An O atom (bonded to 1 In and 3 Zn at 1.91 to 2.25 Å) in low-density amorphous InGaZnO4 (5.24 g/cm³) (pristine structure from quench run 2) was studied in HSE06 on r2SCAN geometries (remark: such values missed their lab check; a learned potential made the glass), where its ¹⁷O quadrupolar coupling constant C_Q equals 2.07 MHz.